rev-vdW-DF2 gives the reaction MoH2(Cp)* → MoH(Cp)* + H* on Mo(321) (remark: this method missed its lab check) an E_TS − E_IS, with the adsorbed reactant as initial state of 0.26 eV. RPBE//r2SCAN+rVV10 predicts that the etch step (*N)HfF3 + HF(g) + H2O(g) → *NH + HfF4(g) + H2O(g) (HF breaking the last Hf-N back bond, with H2O as the proton's relay; once the site has reacted with 2 HF; Hf in place of the reacting Si atom; the site also has a dative bond to *NH2) on β-Si₃N₄(0001) surface with 6.0 NH₂ groups and 6.0 NH groups per nm² (cell area 1.50 nm²) (remark: r2SCAN+rVV10 missed its lab check on barriers; a higher saddle may lie on the way) has a ΔE‡ relative to the adsorbed reactants of 1.22 eV, a relative TS energy (separated reactants = 0) of 0.51 eV, an E(TS) − E(adsorbed products) of 1.51 eV and an overall activation barrier including desorption (largest uphill energy difference from any state to a later one) of 1.22 eV. r2SCAN on HSE06 geometries predicts that rhodium at the hafnium position in HfZrO₄ (Pc) (polar orthorhombic phase, Hf and Zr in alternate (001) planes, charge +1, spin 1, about C1 symmetry, nucleus: O with 1 Rh at 1.95 Å, 1 Hf at 2.07 Å and 1 Zr at 2.22 Å, 1.95 Å from the atom with the most spin) has a ¹⁷O C_Q of -6.12 MHz and a site spin magnetisation (Voronoi-cell integration) of 0.065 electrons. harmonic transition-state theory on optB88-vdW//rev-vdW-DF2 gives the reaction Ir(C2H4)2(Cp)* + H* → Ir(C2H4)2* + CpH* on Ir(100) (remark: the same calculation in rev-vdW-DF2 missed its lab check on barriers; a bond is so stretched that an adsorbate may be little more than its pieces; only an estimate, as no saddle converged) a log10 of the site-normalized backward rate constant in s⁻¹ at unit coverages, 300 °C of -19.3. HSE06 gives iridium at the gallium position in GaN (charge -1, spin 3/2, about C3v symmetry, nucleus: Ga with 4 N at 1.91 to 1.95 Å, 3.25 Å from the atom with the most spin, mean of 3 alike) (remark: the isotropic part lacks core polarization) a smallest-magnitude principal value of the ⁶⁹Ga hyperfine tensor of 3.03 MHz, a middle principal value of A(⁶⁹Ga) by magnitude of 4.37 MHz and a largest-magnitude principal value of the ⁶⁹Ga hyperfine tensor of 5.68 MHz. ωB97X-D3(BJ) predicts that the reactant complex (RC) of the oxidative addition W(CO)₅(g) + H₂S(g) → WH(SH)(CO)₅(g) (calculated as a singlet) has a S–H distance (bond broken in the reaction) of 1.34 angstrom, a S-H Mayer bond order (bond broken by the reaction) of 0.95, a tungsten–sulfur distance for the bond that the reaction forms of 2.55 angstrom, a W-S MBO (bond formed on reaction) of 0.56, a tungsten–hydrogen distance for the bond that the reaction forms of 3.21 angstrom and a W-H MBO (bond formed on reaction) of 0.00. r2SCAN ΔSCF on r2SCAN+rVV10 geometries gives a surface F atom (bonded to Hf, and to Zr of the adsorbate; level with the adsorbate-free surface's top heavy atom) beside intact adsorbed ZrCp(NMe2)3 on fluorinated monoclinic HfO2(-111), with 18.3 F per nm² (coverage 0.76 per nm²) (remark: its lab check passed, but had no case like this; the surface is metastable, as it has a lower form; partly dissociated, with a bond stretched by over 18%; a bond of the surface opens) a BE(F 1s) relative to E_vac of the surface prior to adsorption (single-line experimental calibration) of 692.14 eV. LAK on r2SCAN geometries predicts that an O atom (bonded to 3 In and 1 Zn; 3.12 Å from the defect) (the lower in coupling of 2 such) at an O vacancy holding one H (charge -1; as H on metal; the missing O was bonded to 2 In and 2 Zn; nearest metals Zn at 1.8 Å, Zn at 1.9 Å, In at 2.1 Å, In at 2.6 Å and Zn at 3.7 Å) in amorphous oxide with a metal composition of In:Ga:Zn = 3:1:1 (remark: such values missed their lab check; a learned potential made the glass; it may ionize in a larger cell; metals trap two of the electrons, and in HSE06 such forms are almost never as stable as charge +1) has a ¹⁷O QCC (C_Q) of -0.94 MHz. HSE06 ΔSCF on r2SCAN geometries gives the metal atom (of those within 4 Å) whose 1s level changes most at an O vacancy (charge +2) in InGaZnO₄ (amorphous, low density, 5.24 g/cm³) (remark: not checked against measurements; a learned potential made the glass; some sites aren't minima in HSE06; most sites include a lasting rearrangement of the glass) a Zn 2p binding energy shift scatter (1σ, 21 sites where the selected atom is Zn) of 0.54 eV. HISS predicts that the vacancy-hydrogen pair (V_Si–Hᵢ) in alpha-quartz SiO₂ (spin magnetic moments of 2 and 1 μB in charge states +1 and 0, respectively) (remark: this method missed its lab check) has an E(+1/0) - E_VBM of 2.97 eV and an E_CBM - E(+1/0) of 6.00 eV. r2SCAN gives the beryllium-scandium pair (Be_Si–Sc_Si) in 4H-SiC (4H polytype, charge -1, on the Si site with 4 C at 1.88 to 1.89 Å, atom: Sc with 5 C at 2.10 to 2.91 Å, part of the defect) (remark: HSE06 may give another structure) a net Bader charge on Sc in the ground state of 1.72 e. RPBE//rev-vdW-DF2 gives H transfer to the surface (N(CH₃)₂* → CH₃NCH₂* + H*) on the Al-terminated Al₃Ti(110) slab with a preadsorbed C layer of 11.4 atoms nm⁻² (supercell area of 1.4 nm²) (remark: the barrier may be too high, as the path starts above the reactants' lowest state; the surface itself rearranges; may include a further rebuilding of the surface) a change in apparent activation energy relative to the clean surface, both measured from the gas phase of -1.41 eV. rev-vdW-DF2 gives the splitting of surface-bound Si₂Cl₆ into surface-bound SiCl₂SiCl₃ and one chlorine adatom on the Si termination of C54-TiSi₂(111) precovered with CH₃CH(CH₃)O at an areal density of 3.7 nm⁻² (supercell area of 1.36 nm²) (remark: the surface itself rearranges; the barrier may be too low, as DFT didn't follow the whole path) a TS Si···Cl distance (bond cleavage) of 2.73 angstrom, an imaginary frequency of the transition state (magnitude, rigid slab) of 114 1/cm, a net charge on the adsorbate at the saddle point (Bader partitioning) of -0.79 e and a zero-point energy contribution to the forward activation barrier of -0.05 eV. ωB97M-V//ωB97X-D3(BJ) gives the gas-phase dissociation CuCp(NCMe)⁻ (rearranged) → CuCp⁻ + MeCN (NCMe: acetonitrile) (remark: not checked against measurements; the ion may have a lower form; a structure keeps a stray imaginary mode) a dissociation energy (T = 0 K) of 0.84 eV. PBE0-D3(BJ) on r2SCAN+rVV10 geometries predicts that the reaction Si-O + NH3 → Si-NH2 + H-O of one molecule with one Si-O bond in HfSiO₄ in non-crystalline form (single typical site: bond length 1.62 Å, Si under attack with 4 O neighbors, departing O with 2 Si neighbors and a bond angle of 133°) (remark: a learned potential made the glass; a higher saddle may lie on the way; the search may have missed a lower form) has a calculated band gap E_g at Γ for the transition structure of 6.63 eV. ωB97M-V/SMD//B3LYP-D4 predicts that the 2nd TS for Si-O cleavage with HF₂⁻(aq) as the etching species and the SiF₃-OSi(OH)₃ cluster standing in for SiO₂ (2 further explicit waters, etchant at 1 mol/L, associative path; at this point: Si-F forms and H transfer) has a WBI(Si–O_leaving) of 0.62, a q_IAO(central Si) of 2.01 e, an IAO charge q(O) of the leaving atom of -1.03 e and a Wiberg bond order (WBO) of the forming silicon–fluorine bond of 0.16. ωB97M-V//ωB97X-D3(BJ) gives the gas-phase dissociation MnCp(C2Me2)(CO)⁺ → MnCp(C2Me2)⁺ + CO (C2Me2: 2-butyne) (remark: not checked against measurements; a ground state's spin is unsure) a dissociation energy (T = 0 K) of -0.02 eV. r2SCAN gives an O atom (bonded to 1 In and 1 Ga at 1.80 to 2.07 Å) in amorphous indium gallium oxide with an atomic In:Ga ratio of 3:1 (quenched structure 8, no defects) (remark: such values missed their lab check; a learned potential made the glass) a ¹⁷O QCC (C_Q) of -5.76 MHz and a quadrupolar asymmetry of 0.78. r2SCAN on HSE06 geometries predicts that the fluorine-lithium pair (F_O–Li_Ga) in β-Ga₂O₃ (charge 0, spin 1/2, on the Ga site with 4 O at a mean 1.84 Å and the O site with 3 Ga at a mean 1.91 Å, about C1 symmetry, nucleus: F with 1 Li at 1.93 Å and 2 Ga at 2.02 to 2.03 Å, part of the defect, 3.01 Å from the atom with the most spin) has a site spin magnetisation (Voronoi-cell integration) of 0.001 electrons. HSE06 on r2SCAN geometries predicts that a Zn atom (bonded to 3 O; to 4 O without the defect; 1.72 Å from the defect) at an O vacancy (charge 0; the missing O was bonded to 1 Ga and 2 Zn; nearest metals Ga at 1.5 Å, Zn at 1.6 Å, Zn at 1.7 Å, Zn at 3.5 Å and Zn at 3.6 Å) in amorphous gallium zinc oxide with an atomic Ga:Zn ratio of 1:1 (remark: such values missed their lab check; a learned potential made the glass) has a ⁶⁷Zn NQCC (C_Q) of -15.1 MHz. HSE06 gives the hydrogen-hydrogen pair (Hᵢ–Hᵢ) in α-quartz GeO₂ (charge +1, spin 1/2, about C1 symmetry, nucleus: H with 1 O at 0.98 Å, part of the defect, 2.47 Å from the atom with the most spin) (remark: this charge is never the stable one) an eigenvalue of A(¹H) closest to zero of -3.99 MHz, a ¹H principal hyperfine coupling constant (intermediate in magnitude) of 4.18 MHz and a strongest principal component of the ¹H hyperfine interaction of -6.83 MHz. r2SCAN molecular dynamics gives the recoil ejection of AlF from the surface of AlN(0001), with NH2 on three in four of the top Al atoms and NH3 on the rest, then modified (NH2 replaced by F: 1.0 per nm²) (single trajectory, recoil energy 15.69 eV, whole AlF group kicked along the outward surface normal, 3 Al–N bonds to the surface, group's Al atom 2.52 Å below the topmost atom, 1.00 nm² cell, 0 K) (remark: may be off, as the trajectory didn't conserve energy well) a potential energy gained by the system at time 90.61 fs of 13.06 eV, a potential energy gained by the system at time 175.72 fs of 10.80 eV, a potential energy gained by the system at time 211.72 fs of 11.81 eV, a potential energy gained by the system at time 236.56 fs of 10.46 eV and a potential energy gained by the system at time 265.68 fs of 11.71 eV. r2SCAN+rVV10 predicts that a single Ta adatom on bare Ge(100), with buckled dimers (p(2×2)) (remark: this method missed its lab check on metal adatoms; it lies within the top layers, so is no ordinary adatom; may depend on the cell and k-mesh) has an E_ads (vs. isolated atom, negative = bound) of -6.646 eV. optB88-vdW//rev-vdW-DF2 predicts that H loss from Si₂H₆* to give SiH₃SiH₂* and H* on the Si-terminated (112) facet of tetragonal-phase WSi₂ already carrying 8.0 Cl adatoms per nm² (supercell area of 1.24 nm²) (remark: the same calculation in rev-vdW-DF2 missed its lab check on clean surfaces' barriers; the layer has a lower arrangement that the search missed; the saddle has no imaginary mode on a rigid slab; the surface itself rearranges; may include a further rebuilding of the surface; any barrier to entering the layer is left out) has a transition-state energy relative to the gas-phase reactant of 0.44 eV. r2SCAN + transition-state theory with a kT/h prefactor predicts that a C dangling bond (three Si back bonds) near the interface of SiO₂ with the polar faces of 4H-SiC (0.8 Å into the 4H-SiC from interface 2, the C face, (000-1), of 4H-SiC against SiO2, total charge +1, reaction: among the atoms of C-H + H on an anion, a step that breaks O-H and forms C-H) (remark: one path at one site in one model; a more direct path may be much lower; the same calculation in HSE06 missed its lab check) has a log10 k_−1 (k_−1 in s⁻¹, reverse step, ZPE-corrected) at 125 °C of 8.5 and a log10 k_−1 (k_−1 in s⁻¹, reverse step, ZPE-corrected) at 400 °C of 10.5. HSE06 on r2SCAN+rVV10 geometries predicts that rocksalt-structured AlN with 12.5% of its cation sites taken by Ca and 12.5% by Sn (0 GPa, Al₃₆Ca₆Sn₆N₄₈ quasirandom supercell, single configuration) (remark: not checked against measurements) has a highest occupied level relative to that of the wurtzite phase, aligned at the anions of -0.03 eV and a conduction band minimum relative to that of the wurtzite phase, anion-aligned of 1.12 eV. HISS predicts that an O vacancy with added H near the interface of Al2O3 on In-terminated InP(001) (0.1 Å into the amorphous Al2O3 from interface 1, the upper cation-terminated (001) face of InP against Al2O3) (remark: one site in one model; shallow levels aren't counted; the passivant doesn't stay bonded at the defect; a nearby site is lower; a lower state of another sort isn't counted; includes a wider rearrangement of the stack) has a preferred charge state in the p-type limit (Fermi level at the InP VBM) of 3 e and a favored charge state under n-type-limit conditions, E_F = E_C of InP of 0.00 e. HSE06 (relaxed in HSE06) predicts that interstitial Cl in amorphous In-Ga-Zn oxide (In:Ga:Zn = 3:2:1) (at a site where it rests at charge -1 as a chloride ion, with Cl bonded to In at 2.48 Å, In at 2.60 Å, In at 2.77 Å, Fermi level at the conduction band minimum, against ½Cl2) (remark: a learned potential made the glass; not checked against measurements; one site in one model) has a formation energy of the defect in the -1 charge state of -0.54 eV. rev-vdW-DF2 predicts that the reaction Zr(C2H5)CpCl2* + H* → ZrCpCl2* + C2H6* on Al-terminated D023-ZrAl3(110) (remark: this method missed its lab check; a bond is so stretched that an adsorbate may be little more than its pieces; the barrier may be far too high, as the path may not begin at the reactant's lowest pose; the path may not begin at the reactant's pose) has an E_act vs. separately adsorbed reactants of 0.69 eV. optB88-vdW//rev-vdW-DF2 gives the reaction HCl* → Cl* + H* on Si-terminated IrSi(011) (axes b < a < c) precovered with 10.2 P per nm² (supercell area of 1.57 nm²) (remark: the same calculation in rev-vdW-DF2 missed its lab check on clean surfaces' barriers; the surface itself rearranges; the layer rearranges into a higher form than its reference, and a lower one may exist; an adsorbed state may be short-lived) a reverse activation barrier from the separately adsorbed products of 0.75 eV. harmonic transition-state theory on r2SCAN+rVV10//rev-vdW-DF2 gives Pt(111): N₂* → 2 N* (remark: the same calculation in rev-vdW-DF2 missed its lab check on barriers) a log10 of the forward rate coefficient in s⁻¹ at 200 °C of -21.0, a log10 of the forward rate coefficient in s⁻¹ at 300 °C of -15.3, a log10 of the forward rate coefficient in s⁻¹ at 400 °C of -11.3, a log10 of the site-normalized backward rate constant in s⁻¹ at unit coverages, 300 °C of -10.6 and a log10 of the reactive sticking coefficient at 300 °C of -26.9. optB86b-vdW on r2SCAN geometries gives titanium in an interstitial position in Ta₂AlC (P6₃/mmc) (remark: not checked against measurements; a lower, disordered structure isn't counted; a lower resting form isn't counted; it pushes an atom of Al off its site) a dissolution energy of Ti, referenced to bulk Ti of 2.38 eV.